First-principles data

We ran HSE06 hybrid DFT on Tl3YLa2Se6 (C2/m) and found that its calculated energy band gap is 2.05 eV.
When Al3NP2 (Imm2) (at 15 gigapascals) is calculated with r2SCAN meta-GGA, the calculated energy band gap is 0.29 eV.